Calculated properties

According to PET-MAD-S 1.6 (machine-learned potential), MoV$_3$S$_6$Se$_2$ in #12 has a shear modulus (Hill average) of 46.86 GPa, a Young's modulus (Hill average) of 115.3 GPa, a Poisson's ratio (Hill average) of 0.231, a longitudinal speed of sound in a polycrystal of 5.382 km/s, a transverse speed of sound in a polycrystal of 3.185 km/s and an elastic Debye temperature of 401.2 K.
At the PBEsol level, La$_2$S$_2$Te in #164 shows a shear modulus (Hill average) of 24.70 GPa, a Young's modulus (Hill average) of 64.99 GPa, an elastic constant C11 of 90.46 GPa, an elastic constant C12 of 53.33 GPa and an elastic constant C13 of 42.18 GPa.